Formula & Space group & System & Functional & min. optical phonon freq. at Γ (imag. as negative) [cm⁻¹] \\
\hline
PbZn5Te6 & P3m1 & - & SevenNet-0 (machine-learned potential) & 13.62 \\
Kr & P63/mmc & +1% uniaxial strain along [1-100] & SevenNet-0+D3(BJ) (machine-learned potential) & 28.66 \\
monoclinic Cr$_{3}$Ti$_{5}$C$_{2}$N$_{2}$ & C2 & - & PET-OMat-S (machine-learned potential) & -50.76 \\
Sc2PdPt & P4/mmm & - & PET-OMat-S (machine-learned potential) & 28.43 \\
C4H3BrN2 & P21/c & - & r2SCAN+D3(BJ) & 22.92 \\
hexagonal Rh$_{5}$Ca & P6/mmm & - & PET-OMat-S (machine-learned potential) & 13.18 \\
tetragonal Al$_{2}$Cu$_{2}$NiPtTa$_{2}$ & P$\bar{4}$m2 & - & PBEsol & 31.03 \\
rhombohedral Zn$_{2}$Lu$_{3}$Y$_{3}$N$_{2}$ & R$\bar{3}$m & - & PET-OMat-S (machine-learned potential) & -57.33 \\
Y5O7 & C2/m & - & MACE-MPA-0 (machine-learned potential) & 54.81 \\
rhombohedral In$_{2}$B$_{3}$AsSb$_{4}$ & R3m & - & PET-OMat-S (machine-learned potential) & 29.46 \\
As$_{2}$Se$_{3}$ & - & two-dimensional crystal, in-plane ε$_{xx}$ = ε$_{yy}$ = -1.2% & MACE-MPA-0 (machine-learned potential) & 36.90 \\
Ge4SSe3 & P4/mmm & - & PBEsol & -99.47 \\
rhombohedral AlGa$_{4}$PN$_{6}$ & R3 & - & PET-OMat-S+D3(BJ) (machine-learned potential) & 112.0 \\
monoclinic CaSrP$_{4}$ & C2 & - & HSE06 & 59.90 \\
orthorhombic Hg$_{5}$STe$_{4}$ & Imm2 & - & PBEsol & 17.88 \\
In2NbBr6 & C2/m & - & MACE-MPA-0 (machine-learned potential) & -25.92 \\